Simulation summary

compound; symmetry; method; elastic Debye temperature [K]; expt.
Nb2Mo3; C2/m; PBEsol; 416.7; Nb0.4Mo0.6 (alloy, bcc, Im-3m): Debye temperature 429 K (calorimetric)